Computed values

| Compound | Symmetry | Method | Result |
|---|---|---|---|
| TlMnInCl₄ | P2₁/m | HSE | computed band gap 3.7 eV |
| Rb3B6O10Cl | R3m | r²SCAN | Cl 3p electron count per atom (filled states) 5.8; barycentre of the filled part of the Cl 3p band referenced to the valence band edge Ev -0.16 eV |
| ordered Hf₀.₅Zr₁.₅Si | Fmm2 | r²SCAN | reflectance at a wavelength of 450 nm 49 %; reflectance at a wavelength of 550 nm 50 %; reflectance at a wavelength of 633 nm 52 %; reflectance at a wavelength of 650 nm 52 % |
| MnAlO₃ | P1̄ | r2SCAN+U | maximum sphere-projected spin moment 3.28 μB |
| C₁₄H₁₄N₄O₆ | P1̄ | r2SCAN+rVV10 | m*_DOS (electrons) 4.4 mₑ; effective density of states for electrons at room temperature 2.3e+20 per cm³; energy of the next conduction band above the lowest one 0.09 eV; hole eff. mass 18 mₑ; valence-band density-of-states effective mass 15 mₑ; valence band effective density of states Nv at room temperature 1.4e+21 per cm³ |
| WNi2Rh | Pnma | r²SCAN | ε′(633 nm) 15; imaginary permittivity ε″ at 633 nm 38 |
| VAl | Cmmm | r2SCAN with spin–orbit coupling | orbital magnetic moment of vanadium with spins along c -0.014 μB; V orbital moment for magnetization along the b axis -0.011 μB |
| LaAg3P2S8 | C2/c | r²SCAN | NN P–S separation 2.04 Å; NN Ag–S separation 2.54 Å; NN La–S separation 2.92 Å |